First-principles data

YIn5Bi2O14 in C2/m, No. 12; SevenNet-0 (machine-learned potential); atomic volume: 13.5 Å3/atom
InSnSb in F-43m, No. 216; MS-B86bl; atomic volume: 32.0 Å3/atom
In2TeS4 in C2/m, No. 12, biaxial ε∥ = -0.75%, (001) plane; r2SCAN+D3(BJ); computed minimum vertical band gap: 1.476 eV
In2Al2P3Sb in R3m, No. 160, cell parameters taken from Ga2Al2P3Sb; PET-MAD-S 1.6 (machine-learned potential); lowest ω_opt(Γ) (< 0 if imaginary): 24.93 cm-1